Calculated properties

At the DFT (PBEsol) level, Rb2ZrCl4Br2 (I4/mmm) (remark: without LO-TO splitting) shows a highest zone-center phonon frequency of 310 cm⁻¹. At the DFT-LDA level, Sr2Sn (Fm-3m) (remark: without LO-TO splitting) shows a highest zone-center phonon frequency of 115 cm⁻¹. At the PET-OMat-S (machine-learned potential) level, CaCu2GeS4 (#23) (remark: without LO-TO splitting) shows a highest zone-center phonon frequency of 372 cm⁻¹. According to MACE-MPA-0 (machine-learned potential), ordered Cd0.5Hg0.5Se0.5Te0.5 (#6) (-0.8% uniaxial strain along [001]) (remark: without LO-TO splitting) has a highest zone-center phonon frequency of 161 cm⁻¹. According to DFT (PBEsol), ordered Hg0.25Zn0.5Cd0.25S0.25Se0.75 (#8) (+1.5% biaxial strain in the (001) plane, other dimensions held) (remark: without LO-TO splitting) has a highest zone-center phonon frequency of 258 cm⁻¹. According to SevenNet-0 (machine-learned potential), Sr3PbO4 (#221) (remark: without LO-TO splitting) has a highest zone-center phonon frequency of 244 cm⁻¹. At the r2SCAN+D3(BJ)-ATM level, Li2PdO3 (#12) (remark: without LO-TO splitting) shows a highest zone-center phonon frequency of 593 cm⁻¹. At the Hartree-Fock level, AgLiCdSiS4 (#82) (remark: without LO-TO splitting) shows a highest zone-center phonon frequency of 539 cm⁻¹. According to DFT (PBEsol), CuNiGaAl (P4mm) (remark: without LO-TO splitting) has a highest zone-center phonon frequency of 317 cm⁻¹. At the DFT-LDA level, RbTaF3 (#221) (remark: without LO-TO splitting) shows a highest zone-center phonon frequency of 481 cm⁻¹. According to DFT (PBEsol), NbCu2Ag (#123) (remark: without LO-TO splitting) has a highest zone-center phonon frequency of 230 cm⁻¹. According to DFT (PBEsol), ZrPt (#51) (on the lattice of TiPt) (remark: without LO-TO splitting) has a highest zone-center phonon frequency of 269 cm⁻¹. Experimentally, CsN3 (I4/mcm) has a highest zone-centre phonon of 2022 cm⁻¹ (azide antisymmetric stretch (nu3), infrared active). At the PET-OMat-S (machine-learned potential) level, cesium azide (#166) (remark: without LO-TO splitting) shows a highest zone-center phonon frequency of 2133 cm⁻¹. According to r2SCAN meta-GGA, orthorhombic perovskite lanthanum scandate (remark: without LO-TO splitting) has a highest zone-center phonon frequency of 669 cm⁻¹. At the PET-OMAD-S+D3(BJ) (machine-learned potential) level, Mg2Al2Te4Se (P-3m1) (remark: without LO-TO splitting) shows a highest zone-center phonon frequency of 417 cm⁻¹. At the vdW-DF-C09 level, NaMgAuF6 (#149) (remark: doubtful: the cells may be in different spin or electronic states, so their differences needn't come from the stated change; without LO-TO splitting) shows a highest zone-center phonon frequency of 433 cm⁻¹. According to vdW-DF2, Ta5Mo (#123) (remark: without LO-TO splitting) has a highest zone-center phonon frequency of 191 cm⁻¹. At the r2SCAN+D3(BJ) level, PdSe2Br2Cl4 (#2) (at 2 GPa) (remark: without LO-TO splitting) shows a highest zone-center phonon frequency of 395 cm⁻¹. At the DFT (PBEsol) level, LiYAg2P2 (P-3m1) (remark: without LO-TO splitting) shows a highest zone-center phonon frequency of 346 cm⁻¹. According to MACE-MPA-0 (machine-learned potential), Co6N (#162) (remark: without LO-TO splitting) has a highest zone-center phonon frequency of 475 cm⁻¹. According to DFT (PBEsol), ordered Cs0.5Li0.5AuF4 (#44) (remark: without LO-TO splitting) has a highest zone-center phonon frequency of 607 cm⁻¹. At the PET-OMAD-S (machine-learned potential) level, BaCaGa (I4mm) (remark: without LO-TO splitting) shows a highest zone-center phonon frequency of 147 cm⁻¹. At the HSE06 hybrid DFT level, Hf2NbSi (P4/mmm) (remark: without LO-TO splitting) shows a highest zone-center phonon frequency of 255 cm⁻¹. According to r2SCAN meta-GGA, lead dibromide (#225) (remark: without LO-TO splitting) has a highest zone-center phonon frequency of 116 cm⁻¹.